DFT results

At the r²SCAN level, an In atom (bonded to 5 O at 2.06 to 2.33 Å) in InGaZnO4 in a low-density amorphous state at 4.75 g/cm³ (defect-free, quenched sample 5) (remark: such values missed their lab check, which had only other elements; a learned potential made the glass; the sign means little, as η is near 1) shows an indium-115 quadrupolar coupling C_Q of -157 MHz and a quadrupolar asymmetry parameter η_Q of 0.98.